We ran r²SCAN on AlB4In (Pmma) (2 + 2 superlattice) and found that its ΘD (elastic) is 573.0 K. We ran HSE on GaSi2Y (P4/mmm) and found that its ΘD (elastic) is 368.5 K. We ran PET-OMat-S (machine-learned potential) on In4LaRh2Y (Amm2) (1 + 1 superlattice) and found that its ΘD (elastic) is 213.3 K. We ran GGA-PBEsol on AlC2MgY6 (P4/mmm) (1 + 1 superlattice) and found that its ΘD (elastic) is 401.9 K. When MoNi4V (Pmmn) (2 + 2 superlattice) is calculated with r²SCAN, the ΘD (elastic) is 490.8 K. We ran GGA-PBEsol on RbKO2 (C2/m) (2 + 2 superlattice) and found that its ΘD (elastic) is 259.2 K. When FeMn3Ta4 (Pmmm) is calculated with PET-OMat-S (machine-learned potential), the ΘD (elastic) is 367.8 K. We ran PET-MAD-S 1.6 (machine-learned potential) on AgCaMgSr (Pm) (1 + 1 superlattice) and found that its ΘD (elastic) is 186.0 K. When As2In2KNa (Cm) (1 + 1 superlattice) is calculated with SevenNet-0 (machine-learned potential), the ΘD (elastic) is 142.2 K. When ScInTe2 (P-3m1) (1 + 1 superlattice) is calculated with PET-OMat-S (machine-learned potential), the ΘD (elastic) is 193.0 K. When CoCu2La2NiSi4 (P4mm) (1 + 1 superlattice) is calculated with PET-OMat-S (machine-learned potential), the ΘD (elastic) is 391.1 K. When AuCuLa2Pt2Zn4 (P-4m2) (1 + 1 superlattice) is calculated with PET-OMAD-S (machine-learned potential) (remark: doubtful: it relaxed to a cell whose proportions differ from the given one's by over 8%), the ΘD (elastic) is 151.6 K.